Crystal, Symmetry, System, Theory, Remark, Result
La2NiP, Pnma, -, LDA, -, density of states within about 0.4 eV of the Fermi level 0.776 states/eV per atom
Pd3Pt2Ni3, R3m, at 8 GPa, EAM (force field), -, volume 12.9 Å³ per atom
VSiC2, P3m1, +1% uniaxial strain along [11-20], r²SCAN, -, volume 11.0 Å³ per atom
Y2CoPdC, P4/mmm, -1% biaxial strain in the (001) plane, GGA-PBEsol, -, volume 16.9 Å³ per atom
Cu4AgAl5, P4/mmm, -2.4% uniaxial strain along [110], PET-OMAD-S (machine-learned potential), -, volume 13.5 Å³ per atom
Ta3Pd2, I4/mmm, -3% biaxial strain in the (100) plane, GGA-PBEsol, -, volume 16.1 Å³ per atom
Pb3HgTe4, P4/mmm, -, r²SCAN, "doubtful: the average over energy may be far from the value at the Fermi level itself, and can even change the other way", density of states within about 0.2 eV of the Fermi level 0.362 states/eV per atom
TaRuCuPt, Pmmm, -, GGA-PBEsol, -, formation energy -0.38 eV per atom
TiRuPtAl, I-4m2, -, RPA@r2SCAN, -, formation energy -0.92 eV per atom
N-Nb2O5, C2/m, "-3.6% biaxial strain in the (001) plane, other dimensions held", r²SCAN, doubtful: the cell isn't fully relaxed, "energy relative to the unstrained cell 45.62 meV/atom; mean in-plane stress, positive in tension -14.21 GPa"
ordered Ba0.5Ca0.5Mn2As2, Pm, -, HSE, not the ground state, magnetic moment 1.66 μB per atom
HfZr2S6, P-31m, on the lattice of HfTi2S6, evGW0@r2SCAN, -, theoretical band gap 1.19 eV
InAl4NSb4, R3m, -, PET-OMat-S (machine-learned potential), -, volume 27.1 Å³ per atom
Hg3Zn3Se4Te2, P3m1, "+3% biaxial strain in the (0001) plane, other dimensions held", B3LYP, "doubtful: the k-mesh, or the interpolation on it, may be too coarse", theoretical smallest direct gap 0.389 eV
Ta6InBi, Pm-3, -, r²SCAN, -, theoretical band gap 0.00 eV
Ti2NbTe4, C2/m, "+2.25% biaxial strain in the (001) plane, other dimensions held", r²SCAN, -, density of states within about 0.2 eV of the Fermi level 0.616 states/eV per atom; spin polarisation near the Fermi level 41.41 %; largest spin moment on one atom 0.782 μB